Calculated properties

| crystal | space group | system | method | remark | result |
|---|---|---|---|---|---|
| In₂O₃ | P3̄m1, #164 | - | DFT (r2SCAN) | doubtful | harmonic average of the effective mass of holes over crystal directions 1.406 m0 |
| Li₉P₂N | R3̄m, #166 | +3% biaxial strain in the (10-10) plane, other dimensions held | DFT (PBEsol) | doubtful | total (electronic + ionic) dielectric constant 12.3 |
| AlRuBi₂O₆ | R3̄, #148 | - | MACE-MPA-0 (machine-learned potential) | - | GH 46.98 GPa; modulus of elasticity (Hill average) 123.8 GPa; Poisson's ratio (Voigt–Reuss–Hill average) 0.318; vL (polycrystal) 4.464 km s⁻¹; speed of sound (shear waves, polycrystal) 2.306 km s⁻¹; Debye temperature from elastic wave velocities 335.1 K |
| Mn₄Cu₄PAs₃ | Amm2, #38 | +2% biaxial strain in the (001) plane, other dimensions held | DFT (PBEsol) | not the ground state; doubtful | shortest center-to-vertex distance in the As coordination polyhedron 2.390 Å; maximum first-shell As–neighbour separation r_max 2.744 Å |